Compound, Space group, Functional, Result
BiBa₂O₄, C2, DFT-r2SCAN, electron DOS mass mde 1.4 m0; conduction band effective density of states Nc at room temperature 4.3e+19 cm^-3; ΔE to next CB 0.02 eV; mh 0.85 m0; effective hole mass for density of states calculations 2.0 m0; effective density of states in the valence band at room temperature 7e+19 cm^-3
Cm6ReO12, R-3, DFT-r2SCAN, electron DOS mass mde 9.2 m0; conduction band effective density of states Nc at room temperature 7e+20 cm^-3; spacing of the two lowest conduction bands in the spin channel of the CBM 0.04 eV; mh 50 m0; effective hole mass for density of states calculations 16 m0; effective density of states in the valence band at room temperature 1.6e+21 cm^-3
RuNaCs₂Cl₆, P3̄m1, r²SCAN+rVV10, electron DOS mass mde 11 m0; conduction band effective density of states Nc at room temperature 9.7e+20 cm^-3; spacing of the two lowest conduction bands in the spin channel of the CBM 1.08 eV; mh 8.0 m0; effective hole mass for density of states calculations 5.7 m0; effective density of states in the valence band at room temperature 3.4e+20 cm^-3
CoFrCl₃, P6₃/mmc, r²SCAN+U+rVV10, electron DOS mass mde 16 m0; conduction band effective density of states Nc at room temperature 1.6e+21 cm^-3; spacing of the two lowest conduction bands in the spin channel of the CBM 0.71 eV; mh 3.3 m0; effective hole mass for density of states calculations 6.3 m0; effective density of states in the valence band at room temperature 3.9e+20 cm^-3
CaScF5, C2/c, DFT-r2SCAN, electron DOS mass mde 24 m0; conduction band effective density of states Nc at room temperature 3e+21 cm^-3; ΔE to next CB 0.00 eV; mh 7.7 m0; effective hole mass for density of states calculations 7.2 m0; effective density of states in the valence band at room temperature 4.9e+20 cm^-3
Mg2TaNi3Sb3, Cc, DFT-r2SCAN, electron DOS mass mde 2.1 m0; conduction band effective density of states Nc at room temperature 7.4e+19 cm^-3; ΔE to next CB 0.03 eV; mh 0.73 m0; effective hole mass for density of states calculations 0.99 m0; effective density of states in the valence band at room temperature 2.5e+19 cm^-3
SmIG (Fe₅Sm₃O₁₂), -, r²SCAN+U, electron DOS mass mde 0.65 m0; conduction band effective density of states Nc at room temperature 1.3e+19 cm^-3; spacing of the two lowest conduction bands in the spin channel of the CBM 0.62 eV; energy offset to the CBM of the other spin channel 0.69 eV; mh 1.8 m0; effective hole mass for density of states calculations 2.0 m0
UCs₂O₂Se₂, C2/m, r²SCAN+rVV10, electron DOS mass mde 24 m0; conduction band effective density of states Nc at room temperature 3e+21 cm^-3; ΔE to next CB 0.00 eV; mh 3.4 m0; effective hole mass for density of states calculations 6.5 m0; effective density of states in the valence band at room temperature 4.2e+20 cm^-3
RhScF₆, R3̄, DFT-r2SCAN, electron DOS mass mde 11 m0; conduction band effective density of states Nc at room temperature 8.8e+20 cm^-3; ΔE to next CB 0.00 eV; mh 16 m0; effective hole mass for density of states calculations 39 m0; effective density of states in the valence band at room temperature 6.1e+21 cm^-3
Na4CP2O7·2H2O, P-4, r²SCAN+rVV10, electron DOS mass mde 18 m0; conduction band effective density of states Nc at room temperature 1.9e+21 cm^-3; ΔE to next CB 0.00 eV; mh 13 m0; effective hole mass for density of states calculations 17 m0; effective density of states in the valence band at room temperature 1.8e+21 cm^-3
Sr₂OIBr, C2/m, r²SCAN+rVV10, electron DOS mass mde 0.38 m0; conduction band effective density of states Nc at room temperature 5.8e+18 cm^-3; ΔE to next CB 0.23 eV; mh 5.2 m0; effective hole mass for density of states calculations 12 m0; effective density of states in the valence band at room temperature 9.9e+20 cm^-3
CuCaBa₃Si₆O₁₇, Ama2, DFT-r2SCAN, electron DOS mass mde 9.5 m0; conduction band effective density of states Nc at room temperature 7.4e+20 cm^-3; spacing of the two lowest conduction bands in the spin channel of the CBM 0.00 eV; energy offset to the CBM of the other spin channel 2.16 eV; mh 17 m0; effective hole mass for density of states calculations 9.1 m0
CaSbF₅, Pbcm, DFT-r2SCAN, electron DOS mass mde 0.91 m0; conduction band effective density of states Nc at room temperature 2.2e+19 cm^-3; ΔE to next CB 0.25 eV; mh 6.3 m0; effective hole mass for density of states calculations 8.6 m0; effective density of states in the valence band at room temperature 6.4e+20 cm^-3
C₁₀H₁₈O₄, P2₁/c, r²SCAN+rVV10, electron DOS mass mde 8.4 m0; conduction band effective density of states Nc at room temperature 6.1e+20 cm^-3; ΔE to next CB 0.00 eV; mh 3.6 m0; effective hole mass for density of states calculations 12 m0; effective density of states in the valence band at room temperature 1.1e+21 cm^-3
NpLa₂Cs₃S₆, C2/m, r²SCAN+rVV10, electron DOS mass mde 1.2 m0; conduction band effective density of states Nc at room temperature 3.5e+19 cm^-3; spacing of the two lowest conduction bands in the spin channel of the CBM 0.25 eV; mh 33 m0; effective hole mass for density of states calculations 14 m0; effective density of states in the valence band at room temperature 1.3e+21 cm^-3
SrZnC₂O₆, R3̄, DFT-r2SCAN, electron DOS mass mde 1.0 m0; conduction band effective density of states Nc at room temperature 2.6e+19 cm^-3; ΔE to next CB 0.78 eV; mh 3.4 m0; effective hole mass for density of states calculations 7.5 m0; effective density of states in the valence band at room temperature 5.2e+20 cm^-3